Computed values

NiAs-type AlP (space group P63/mmc), Mn substituting for Al, 1 in 18 / mBEEF / density of states within about 0.4 eV of the Fermi level: 0.133 states/eV per atom / spin polarisation near the Fermi level: 42.92 % / net spin moment of the cell: 3.442 μB / largest spin moment on one atom: 3.586 μB
Zr5Te6 (space group #164), W(Zr) center (site 2 of 4), 1 out of 15 / DFT (LDA) / density of states within about 0.4 eV of the Fermi level: 0.668 states/eV per atom
ordered ZrCuGe0.5Si0.5P (space group #115), Na(Zr) center, 1 out of 8 / DFT-r2SCAN / density of states within about 0.4 eV of the Fermi level: 0.224 states/eV per atom
HfFe6Ga6 (space group Immm), neutral Ga vacancy (site 3 of 3), 26-atom cell / DFT-HSE06 / density of states within about 0.4 eV of the Fermi level: 0.379 states/eV per atom / spin polarisation near the Fermi level: -17.38 % / net spin moment of the cell: 31.6 μB / largest spin moment on one atom: 3.036 μB
Sc6Te5BrS6 (space group #12), two dopants in close proximity / r²SCAN+D3(BJ)-ATM / density of states within about 0.4 eV of the Fermi level: 0.248 states/eV per atom
Ni2In3 (space group #164), Ta(Ni) center, 1 out of 12 / DFT-HSE06 / density of states within about 0.4 eV of the Fermi level: 0.290 states/eV per atom
Co7Al (space group Fm-3m), Ga substituting for Co (next to 12 Co), 1 in 28 / N12 / density of states within about 0.4 eV of the Fermi level: 1.440 states/eV per atom / spin polarisation near the Fermi level: -57.61 % / largest spin moment on one atom: 1.486 μB
FeGa (space group #166), Si(Ga) center (site 1 of 3), 1 out of 13 / N12 / density of states within about 0.4 eV of the Fermi level: 0.810 states/eV per atom / spin polarisation near the Fermi level: -33.64 % / net spin moment of the cell: 23.48 μB / largest spin moment on one atom: 2.054 μB